r²SCAN run on monoclinic Pd8Si2Bi in C2/m finished: real relative permittivity (n² − k²) at 633 nm = -4.6, optical dielectric constant (imaginary part, 633 nm) = 18
r²SCAN run on tetragonal Zr3Cu4Ge6 in I4/mmm finished: real relative permittivity (n² − k²) at 633 nm = -1.7, optical dielectric constant (imaginary part, 633 nm) = 24